DFT results

At the HSE06 level, rhombohedral AgCdI3 (R-3) shows a theoretical band gap of 2.89 eV. According to r²SCAN+rVV10, tetragonal Mg29Ga2Te32 (P-42m) has a bulk modulus of 36 GPa. According to r2SCAN, a cubic ZrPtSn(110) slab (F-43m) (remark: on (110), next to Pt, Sn and Zr) has an energy of H2's fragments side by side in r2SCAN of -1.34 eV. At the r²SCAN+rVV10 level, a monoclinic Hf3TiGe7TcF32(100) slab (Cm) (remark: may be polar) shows a surface energy of 0.16 J/m².